Calculated properties

[PBE0-D3(BJ)//ωB97X-D3(BJ)] gas-phase ion-pair formation e⁻ + Ru(C6H6)(C4H6) → Ru(C6H6)⁻ + 1,3-C4H6⁺ + e⁻, ligand: butadiene (remark: not checked against measurements): thermochemical threshold energy at 0 K = 11.72 eV
[r2SCAN ΔSCF on r2SCAN+rVV10 geometries] α-cristobalite SiO₂(101) slab with single (Q3) silanols at a coverage of 4.9 nm⁻², O atom (in C4H9AlO; bonded to C and Al; accepting an H bond from O) of the adsorbed product of the step O-AlMe(OiPr)* + H → O-AlMe(OCMe2)* + H2 (earlier: AlMe2(OiPr) monomer binds at O-H and loses Me as CH4), surface concentration Γ = 0.61 nm⁻² (remark: its lab check passed, but had no case like this; the product may have lower forms): core-level O 1s binding energy (from the vacuum level of the adsorbate-free surface, calibrated to one measured line) = 537.07 eV, core-level O 1s binding-energy shift (relative to the substrate's own line) = -0.91 eV, initial-state part of the O 1s shift (relative to the substrate's own line) = -0.70 eV, final-state (screening) part of the O 1s shift (relative to the substrate's own line) = -0.21 eV